Formula	Symmetry	System	Functional	Result
KTi2As2O	P4/mmm	-	r²SCAN	mass per unit volume 4.13 g/cm^3; energy above the lowest-energy combination of other phases 14 meV atom⁻¹; crystal binding energy relative to isolated atoms 4.67 eV atom⁻¹; N(EF) 0.39 per eV per atom
HgZnSi2As4	I-4	(100) surface	r²SCAN	γ_surf 0.64 J/m²